{"compound": "Hf–O bond cleavage in Hf(OH)3-OHf(OH)3 (a cluster model of HfO2) by F⁻ in aqueous solution", "system": "1 further explicit water, etchant at 1 mol/L, a path on which the metal first binds the new group", "method": "ωB97M-V/SMD//B3LYP-D4", "remark": "this method missed its lab check; the metal has fewer neighbors than in many solids, so may react far more easily than its film; the metal may hold too few waters; with so few waters the separated reactants lie too high, so the etchant seems too reactive; ωB97M-V's barriers on metals are below measured ones; forms with a further bridge, which can be much lower, were left out", "ΔE‡_elec(gas) contribution to ΔG‡ (25 °C) [kJ/mol]": 57.7, "continuum solvation contribution to the Gibbs energy of activation at 25 °C [kJ/mol]": 4.8, "contribution of the zero-point energy change to the free energy of activation at 25 °C [kJ/mol]": -1.2, "thermal enthalpy term ΔH‡_therm of the Gibbs energy of activation at 25 °C [kJ/mol]": -2.9, "entropic contribution (−TΔS‡) to the Gibbs free energy of activation at 25 °C [kJ/mol]": 5.7}
{"compound": "LiF surface with (100) orientation", "system": "reaction Li* + PMe3(g) → Li(PMe3)* at a top Li atom (originally bonded to 5 F), 1.18 nm² supercell", "method": "HSE06-D3(BJ)//r²SCAN+rVV10", "remark": "not checked against measurements", "ligand uptake energy (negative = exothermic) [eV]": -0.64}
{"compound": "amorphous In-Ga oxide (In:Ga = 1:1)", "system": "O atom (bonded to 2 In and 1 Ga; 3.41 Å from the defect) at an O vacancy holding one H (charge -1; as H on metal; the missing O was bonded to 1 In and 2 Ga; nearest metals In at 1.5 Å, Ga at 1.7 Å, Ga at 2.7 Å, Ga at 3.5 Å and In at 3.7 Å)", "method": "HSE06 on r²SCAN geometries", "remark": "such values missed their lab check; a learned potential made the glass; metals trap two of the electrons, and in HSE06 such forms are almost never as stable as charge +1", "C_Q(¹⁷O) [MHz]": 5.67}
{"compound": "the gas-phase reaction WF6 + H2O → WF5(OH) + HF", "method": "r²SCAN-D4//PBE0-D3(BJ)", "remark": "not checked against measurements", "298 K reaction enthalpy [kJ/mol]": 21.3}
{"compound": "Al adatom on Al/Ni-terminated D513 Ni2Al3(11-20)", "system": "unreconstructed", "method": "GGA-PBEsol", "remark": "the same calculation in r2SCAN missed its lab check on pure metals' adatoms; its lowest form is Al on Ni's site plus Ni adatom; this ideal face wouldn't be stable in equilibrium", "activation energy for migration along [001] [eV]": 0.47, "transition-state energy above the lowest-lying metastable state on the migration path along [001] [eV]": 0.45, "activation energy for migration across [001] [eV]": 1.12, "ΔE_mig (⊥ [001], relative to lowest metastable state on path) [eV]": 1.09}
{"compound": "cubic As1 Ga1", "space_group": "F-43m, No. 216", "system": "shear plane (111), shear direction [11-2], remaining stresses zero", "method": "r²SCAN", "initial shear modulus [GPa]": 39}
{"compound": "amorphous InGaZnO_x (In/Ga/Zn molar ratio 2/1/1)", "system": "O atom (bonded to 1 In and 2 Ga; 3.38 Å from the defect) at interstitial H (charge +1; as a hydroxyl; nearest metals Ga at 2.5 Å, In at 2.7 Å, In at 3.0 Å, In at 3.3 Å and Zn at 3.5 Å)", "method": "HSE06 on r²SCAN geometries", "remark": "such values missed their lab check; a learned potential made the glass", "C_Q(¹⁷O) [MHz]": 5.13}
{"compound": "hexagonal Ag5 Sr1", "space_group": "P6/mmm, No. 191", "system": "single-crystalline, specularity parameter p = 0, average over crystal orientations", "method": "r²SCAN + a Boltzmann size-effect model", "remark": "not checked against measurements; its bulk resistivity comes from a calculation that missed its lab check", "electrical resistivity as a 5 nm thin film at 295 K [micro-ohm cm]": 20.5, "electrical resistivity as a 10 nm thin film at 295 K [micro-ohm cm]": 14.7, "electrical resistivity as a 20 nm thin film at 295 K [micro-ohm cm]": 11.4, "electrical resistivity as a 50 nm thin film at 295 K [micro-ohm cm]": 9.41}
{"compound": "cubic Ir", "space_group": "Fm-3m, No. 225", "system": "He_i, a further low-energy defect structure, 3 Ir adjacent to the He atom, which lies 1.62 Å from the closest ideal Ir site", "method": "r²SCAN", "remark": "not checked against measurements", "ΔE without ZPE vs. the lowest-energy r2SCAN site (He next to 4 Ir) [eV]": 0.03}
{"compound": "reaction chain-C6* → CCCCC* + C* on Al/Ir-terminated IrAl(110)", "system": "chain-C6: a chain of bare carbon atoms", "method": "rev-vdW-DF2", "remark": "not checked against measurements", "ΔEr (each adsorbed species calculated separately) [eV]": 0.69}
{"compound": "the gas-phase dissociative electron attachment e⁻ + TaHF3 → TaHF2⁻ + F", "method": "ωB97M-V//ωB97X-D3(BJ)", "remark": "not checked against measurements", "0 K thermochemical threshold energy [eV]": 5.18}
{"compound": "an isolated pair of neutral Nb and Te atoms", "system": "lowest electronic state found, head-on collision, by centre-of-mass energy", "method": "scalar-relativistic LDA", "remark": "not checked against measurements", "distance of closest approach at 1 eV [angstrom]": 1.902, "distance of closest approach at 3 eV [angstrom]": 1.848, "distance of closest approach at 10 eV [angstrom]": 1.714, "distance of closest approach at 30 eV [angstrom]": 1.514, "distance of closest approach at 100 eV [angstrom]": 1.225, "distance of closest approach at 300 eV [angstrom]": 0.955}
{"compound": "Si2Cl6 adsorbed on Si(100)-(2×1), with one NH2 and one H on each dimer, and every NH2 on the same side of the row", "system": "coverage 0.85 per nm², intact", "method": "r²SCAN+rVV10", "remark": "not checked against measurements", "E_slab+ads − E_slab − E_ads,free [eV]": -0.64}
{"compound": "RuHCl(CO)3* → RuCl(CO)3* + H* on Ru(0001)", "method": "optB88-vdW//rev-vdW-DF2", "remark": "this method puts whole depositions too far uphill; a ligand is bound by another atom than usual", "ΔEr (each adsorbed species calculated separately) [eV]": -0.58}
{"compound": "monoclinic (P21/c) HfO2 with La on 6.25% and Ce on 3.12% of cation sites and compensating vacancies on 1.56% of O sites", "system": "zero pressure, one Hf29La2CeO63 SQS", "method": "GGA-PBEsol", "remark": "not checked against measurements", "average high-frequency dielectric constant ε∞": 5.05}
{"compound": "the reaction Al(CH3)Cl2* → AlCl2* + CH3* on Al/Ni-terminated NiAl(110)", "method": "rev-vdW-DF2", "remark": "this method missed its lab check", "forward activation barrier from the adsorbed reactant [eV]": 0.72, "apparent activation energy relative to the gas-phase reactant [eV]": -0.82}
{"compound": "antipolar Pbca ZrO2 co-doped with 6.25% Al and 6.25% Sc on the cation sublattice and charge-compensated by 3.12% vacancies on the O sublattice", "system": "zero pressure, one Zr28Al2Sc2O62 SQS", "method": "GGA-PBEsol", "remark": "not checked against measurements; a more distorted form of the stress-free polar phase is lower", "E − E_Pca2_1 [meV per formula unit]": -6.8}
{"compound": "monoclinic I3 Pt1", "space_group": "C2/c, No. 15", "method": "RPBE//rev-vdW-DF2", "remark": "not checked against measurements", "enthalpy of formation at 298 K from solid Pt and I2 gas at 1 bar (harmonic approximation) [eV/atom]": -0.104}
{"compound": "Mg-substituted CoSi2(111) (Si-terminated, one Si → Mg, site depth 6.1 Å)", "method": "rev-vdW-DF2", "remark": "this method missed its lab check on pure metals; the thin clean slab is slightly more stable with its upper planes slid", "E_sub (Mg replacing Si, solid Mg and Si as references) [eV]": 1.17}
{"compound": "C15 Al2Ca", "method": "r²SCAN", "remark": "not checked against measurements", "product of bulk resistivity and electron mean free path, ρ₀λ, for constant mean free path [×10⁻¹⁶ Ω m²]": 11.7}
{"compound": "uncovered (110) face of molybdenum", "system": "Co atom (in C5H5Co; bonded to 5 C, and to 4 Mo of the surface) of the adsorbed product of the step Co(C5H5)(CO)* → Co(C5H5)* + CO* (earlier: CoCp(CO)2 dissociates at its bond to CO), 0.89 nm⁻² coverage", "method": "PBEsol ΔSCF on r²SCAN+rVV10 geometries", "remark": "its lab check passed, but had no case like this; its calibration, in a metal, may not carry over; the product may have lower forms; less sure for a transition metal in a compound", "BE(Co 2p3/2) relative to the Fermi edge with single-line experimental calibration [eV]": 778.67}
{"compound": "TiN(111), with a full layer of O in the places of the next N, and H on one O in three", "system": "butanethiol adsorbed, 0.93 nm² cell", "method": "transition-state theory on optB88-vdW//r²SCAN+rVV10", "remark": "not checked against measurements", "Arrhenius activation energy for molecular desorption (250 °C) [eV]": 0.85, "log10[k_des,mol (s⁻¹)] at 150 °C": 7.5, "log10[k_des,mol (s⁻¹)] at 250 °C": 9.4, "log10[k_des,mol (s⁻¹)] at 350 °C": 10.7, "log10[k_des,mol (s⁻¹)] at 450 °C": 11.6}
{"compound": "4H-SiC", "space_group": "P63mc", "system": "Mg on Si's site next to interstitial C, 4H polytype, charge 0, C1 symmetry", "method": "PBEsol at r²SCAN's lattice", "remark": "the structure may be metastable in r2SCAN", "C–C bond length at the defect [angstrom]": 1.253}
{"compound": "Ca-doped polar orthorhombic (Pca2_1) Hf0.5Zr0.5O2 with Ca on 3.12% of cation sites, compensating vacancies on 1.56% and uncompensated vacancies on 1.56% of the O sites", "system": "zero pressure, one Zr16Hf15CaO62 SQS", "method": "DFT-LDA", "remark": "not checked against measurements", "unit-cell dimension a [angstrom]": 5.179, "lattice constant b [angstrom]": 5.005, "cell parameter c [angstrom]": 5.033}
{"compound": "the gas-phase dissociative electron attachment e⁻ + SnHEt3 → SnHEt2⁻ + C2H5", "method": "r²SCAN-D4//ωB97X-D3(BJ)", "remark": "not checked against measurements", "0 K thermochemical threshold energy [eV]": 0.82}
{"compound": "aqueous equilibrium [Ga(H2O)6]³⁺ + C2H4O7P2⁴⁻ ⇌ [Ga(C2H5O7P2)(OH)(H2O)2]⁻ + 3 H2O", "system": "ligand, in any protonation state: 1-hydroxyethane-1,1-diphosphonate", "method": "ωB97M-V/SMD//B3LYP-D4 with 12 explicit outer waters", "remark": "this method missed its lab check; the method's mean absolute error on like measurements is 1.8 log units", "base-10 logarithm of the binding constant K at 25 °C": 15.7, "ΔrG⦵(25 °C) [kJ/mol]": -89.3}
{"compound": "isolated Au atom on suspended defect-free single-layer 2H-WSe2, strained 2% biaxially in tension", "method": "RPBE on r²SCAN+rVV10 geometries", "remark": "the same calculation in r2SCAN+rVV10 missed its lab check", "E_ads at the most favorable site, referenced to the isolated atom, positive for binding [eV]": 0.26, "transition-state energy for penetration relative to the free atom [eV]": 3.58}
{"compound": "InGaZnO4 (space group R3m) doped with 1.4×10²¹ cm⁻³ Sn on 11.1% of the Ga sites", "system": "Ga and Zn on separate crystal planes, periodically arranged neutral dopants, cell fixed to the undoped r2SCAN one, spin-orbit interaction omitted", "method": "r²SCAN", "remark": "not checked against measurements", "band velocity renormalization v/v_undoped at the Fermi surface (corrected for Brillouin-zone folding)": 0.99, "Bloch spectral weight of the unfolded band at the Fermi level EF [%]": 90, "proportion of the band's wavefunction weight on Sn sites at E = EF [%]": 7.5, "fraction of the band on the replaced host atom prior to doping, at the Fermi surface [%]": 1.8}
{"compound": "aqueous-phase splitting of the Ga(OH)2(H2O)-OIn(OH)2(H2O) cluster at its Ga-O linkage by HCl (model for IGZO, ITO and other In, Ga, Zn or Sn oxides)", "system": "with 3 extra waters treated explicitly, 1 mol L⁻¹ preassembled etchant, metal first coordinates the incoming group", "method": "ωB97M-V/SMD//B3LYP-D4", "remark": "this method missed its lab check; includes the metal's uptake of water; the metal may hold too few waters; forms with a further bridge, which can be much lower, were left out", "G_rel of the reactant complex (RC) at 25 °C, with the infinitely separated reactants set to zero [kJ/mol]": -95.2, "ΔG of the intermediate vs. separated reactants (bond intact, new ligand other than H2O on the metal, 25 °C) [kJ/mol]": -80.1, "free energy of the product complex with respect to the isolated reactants at 25 °C [kJ/mol]": -61.8}
{"compound": "SiH3CH2CH2 + SiH3⁺ product channel in the gas-phase dissociation of (CH2SiH3)2⁺", "system": "parent molecule: 1,4-disilabutane", "method": "ωB97M-V//ωB97X-D3(BJ)", "remark": "not checked against measurements", "dissociation energy D_0 [eV]": 2.42}
{"compound": "low-k organosilicate glass (SiCOH) with a 1:1 CH3:Si ratio (Si22C22O33H66 supercell)", "system": "reaction Si-CH3 + HCl → Si-Cl + CH4 of one molecule with one Si-CH3 bond, a single 1.85 Å bond, picked for its low TS energy, between the attacked Si (bound to 2 O, 2 C) and the leaving C (bound to 3 H, 1 Si, angles to the bond 111°, 111°, 113°)", "method": "r²SCAN+rVV10", "remark": "barely checked against measurements; the glass is a bond-switching model; probably about 0.2 eV too low, to judge by coupled cluster on molecules", "TS energy (relative to the isolated molecule and bare glass) [eV]": 1.15, "activation energy Ea from the lowest-energy pre-reaction state at the bond [eV]": 1.50}
{"compound": "gaseous BBr3(thf)", "system": "name: tribromo(tetrahydrofuran)boron", "method": "B2GP-PLYP-D3(BJ)//ωB97X-D3(BJ)", "remark": "not checked against measurements", "vertical ionization energy [eV]": 9.27, "adiabatic ionisation potential (AIP) [eV]": 8.81, "adiabatic electron affinity (optimised anion fragmented but still loosely held together) [eV]": 0.32, "vertical electron detachment energy of the weakly bound anionic fragment complex [eV]": 2.03}